r2SCAN meta-GGA predicts that orthorhombic RhAgCu2 (No. 25) has a cell parameter a of 2.681 Å, a lattice constant b of 8.732 Å, a unit-cell parameter c of 4.640 Å, a ρ_calc of 10.33 g/cm³ and a mean nearest-neighbour (NN) spacing of 2.588 Å. DFT (PBEsol) gives orthorhombic Hf2TiSiO8 (No. 35) a cell parameter a of 6.479 Å, a lattice constant b of 6.530 Å, a unit-cell parameter c of 6.046 Å, a ρ_calc of 7.282 g/cm³, a mean nearest-neighbour (NN) spacing of 1.891 Å and a shortest center-to-vertex distance in the O coordination polyhedron of 1.796 Å. r2SCAN meta-GGA predicts that monoclinic HfTaNb4B8 (No. 12) ((001) plane strained biaxially by +0.75%) has a cell parameter a of 4.616 Å, a lattice constant b of 14.22 Å, a unit-cell parameter c of 4.569 Å, a ρ_calc of 9.069 g/cm³, a mean nearest-neighbour (NN) spacing of 2.088 Å and a shortest center-to-vertex distance in the Ta coordination polyhedron of 2.461 Å. HSE06 hybrid DFT predicts that monoclinic CuAg5As2S8 (No. 5) (at 2 GPa) has a cell parameter a of 8.025 Å, a lattice constant b of 10.62 Å, a unit-cell parameter c of 8.035 Å, a ρ_calc of 4.896 g/cm³, a mean nearest-neighbour (NN) spacing of 2.291 Å and a shortest center-to-vertex distance in the As coordination polyhedron of 2.161 Å. r2SCAN meta-GGA predicts that orthorhombic Sr3Al2SnGe (No. 44) has a cell parameter a of 4.363 Å, a lattice constant b of 4.935 Å, a unit-cell parameter c of 19.60 Å, a ρ_calc of 4.000 g/cm³ and a mean nearest-neighbour (NN) spacing of 2.942 Å. DFT (PBEsol) gives tetragonal CeCoSb2 (No. 129) ((110) plane strained biaxially by -1.6%) a cell parameter a of 4.299 Å, a unit-cell parameter c of 9.211 Å, a ρ_calc of 8.637 g/cm³, a mean nearest-neighbour (NN) spacing of 2.781 Å, a shortest center-to-vertex distance in the Co coordination polyhedron of 2.543 Å and a longest Co bond length in the first coordination shell of 2.543 Å. r2SCAN meta-GGA gives orthorhombic Ca2Al3Ga5 (No. 38) ((010) plane strained biaxially by +2%) a cell parameter a of 6.296 Å, a lattice constant b of 6.083 Å, a unit-cell parameter c of 10.95 Å, a ρ_calc of 4.038 g/cm³, a mean nearest-neighbour (NN) spacing of 2.729 Å and a shortest center-to-vertex distance in the Ga coordination polyhedron of 2.526 Å. r2SCAN meta-GGA gives SnGe5 (P21/m) a cell parameter a of 7.154 Å, a lattice constant b of 4.121 Å, a unit-cell parameter c of 10.09 Å, a ρ_calc of 5.382 g/cm³, a mean nearest-neighbour (NN) spacing of 2.487 Å and a lattice angle β of the conventional cell of 90.10 degrees. DFT (PBEsol) gives MnAl (Pm-3m) (+0.75% uniaxial strain along [111]) a cell parameter a of 2.919 Å, a ρ_calc of 5.472 g/cm³, a mean nearest-neighbour (NN) spacing of 2.522 Å, a shortest center-to-vertex distance in the Al coordination polyhedron of 2.522 Å, a longest Al bond length in the first coordination shell of 2.543 Å and an average lateral strain of -0.168 %. In experiments on unstrained MnAl (CsCl type, Pm-3m), a = 2.98 Å. In experiments on unstrained MnAl (τ (L1_0), P4/mmm), the density is 5.2 g/cm³. r2SCAN meta-GGA predicts that monoclinic MnNi2 (No. 12) (under uniaxial strain of +2.25% in the [010] direction) has a cell parameter a of 4.271 Å, a lattice constant b of 7.844 Å, a unit-cell parameter c of 2.554 Å, a ρ_calc of 8.304 g/cm³, a mean nearest-neighbour (NN) spacing of 2.489 Å and a shortest center-to-vertex distance in the Mn coordination polyhedron of 2.520 Å. r2SCAN+D3(BJ) gives orthorhombic NbW3S4Se4 (No. 44) (under uniaxial strain of +1% in the [001] direction) a cell parameter a of 3.266 Å, a lattice constant b of 25.35 Å, a unit-cell parameter c of 5.722 Å, a ρ_calc of 7.632 g/cm³, a mean nearest-neighbour (NN) spacing of 2.459 Å and a shortest center-to-vertex distance in the Nb coordination polyhedron of 2.446 Å. HSE06+D3 gives C6H4F8N2O6 (P-1) (+0.8% biaxial strain in the (100) plane) a cell parameter a of 5.012 Å, a lattice constant b of 6.378 Å, a unit-cell parameter c of 9.089 Å, a ρ_calc of 2.061 g/cm³, a mean nearest-neighbour (NN) spacing of 1.260 Å and a shortest center-to-vertex distance in the O coordination polyhedron of 1.199 Å.